formula; system; method; remark; result
bilayer SnSe2 (antiparallel, midway between AbC AcB and AbC BaC); in-plane lattice strained +2% along both axes, site letters run upward, cations lowercase and anions uppercase; optB86b-vdW; "not checked against measurements; sensitive to the choice of valence shells"; "energy relative to AbC AcB stacking 30.75 meV per unit cell; interlayer spacing between the facing atomic planes 2.990 Å"
180°-twisted ZrSe2 bilayer with AbC CbA stacking; in-plane lattice strained +2% along both axes, site letters run upward, cations lowercase and anions uppercase; DFT (LDA); not checked against measurements; "energy relative to AbC AcB stacking 56.41 meV per unit cell; interlayer spacing between the facing atomic planes 3.434 Å"
antiparallel bilayer of SnS2 with its upper layer shifted 1/6 of the cell's long diagonal from AbC CbA stacking; at +2% biaxial strain, sites lettered from the bottom, anions in capitals, AbC AcB is at 1/3; r²SCAN+rVV10; not checked against measurements; "energy relative to AbC AcB stacking 53.71 meV per unit cell; interlayer spacing between the facing atomic planes 3.493 Å; electrostatic potential step (vacuum above minus below) 0.8 mV"
bilayer van der Waals heterostructure of SnSe2 on HfSe2 in the antiparallel AbC BaC configuration; sites labeled bottom to top, uppercase for anions and lowercase for cations, strained to the same lattice parameter; DFT (LDA); not checked against measurements; "energy relative to AbC AcB stacking 17.42 meV per unit cell; interlayer spacing between the facing atomic planes 2.982 Å; electrostatic potential step (vacuum above minus below) -83.4 mV; interlayer shear mode of rigid layers 11.0 cm-1; interlayer breathing mode of rigid layers 28.2 cm-1"
180°-twisted PtSe2 bilayer with AbC CbA stacking; in-plane lattice strained -2% along both axes, site letters run upward, cations lowercase and anions uppercase; rev-vdW-DF2; "not checked against measurements; sensitive to the choice of valence shells"; "energy relative to AbC AcB stacking 109.76 meV per unit cell; interlayer spacing between the facing atomic planes 3.757 Å"
antiparallel bilayer of SnS2 on HfS2 in AbC CbA stacking; sites labeled bottom to top, uppercase for anions and lowercase for cations, strained to the same lattice parameter; r²SCAN+rVV10; not checked against measurements; "energy relative to AbC AcB stacking 71.02 meV per unit cell; interlayer spacing between the facing atomic planes 3.667 Å; electrostatic potential step (vacuum above minus below) 61.8 mV"
antiparallel bilayer of SnS2 on ZrS2 with its upper layer shifted 1/6 of the cell's long diagonal from AbC CbA stacking; sites lettered from the bottom, anions in capitals, strained to a common lattice, AbC AcB is at 1/3; r²SCAN+rVV10; not checked against measurements; "energy relative to AbC AcB stacking 46.92 meV per unit cell; interlayer spacing between the facing atomic planes 3.389 Å; electrostatic potential step (vacuum above minus below) 71.7 mV"